First-principles data

Compound & Symmetry & System & Theory & Remark & Result \\
\hline
tetragonal Sm$_2$YZn & No. 99 & - & PET-OMat-S (machine-learned potential) & - & bulk modulus 40 GPa \\
Ga3AlAs3N & Pmm2 & - & DFT-HSE06 & without LO-TO splitting & highest zone-center phonon 528 cm⁻¹ \\
orthorhombic Ca$_2$ScSe$_3$ & No. 71 & in the Ca$_2$LaSe$_3$ lattice & rVV10 & - & density of states within about 0.2 eV of the Fermi level 0.585 states/eV per atom \\
SrZnOS & P63mc & - & HSE06+BSE & - & refractive index at 589 nm with excitons 2.344 \\
tetragonal Au$_2$BiCu$_2$Sn & No. 107 & - & r2SCAN+rVV10 & - & density of states within about 0.2 eV of the Fermi level 0.297 states/eV per atom \\
monoclinic ordered GeS$_{0.2}$Se$_{0.2}$Te$_{0.6}$ & No. 8 & -2% biaxial strain parallel to (001) & HISS+SOC & - & volume 25.3 Å³ per atom \\
rhombohedral Nb$_2$NiV$_3$ & No. 166 & - & DFT-PBEsol & - & formation energy -0.11 eV per atom \\
Ca2SSe & P-4m2 & - & DFT-PBEsol & - & volume 32.2 Å³ per atom \\